| Formula | System | Method | V vacancy formation energy with RPA correction [eV] |
|---|---|---|---|
| half-Heusler VFeSb | neutral vanadium-site vacancy | r2SCAN with the RPA's correction | 2.11 |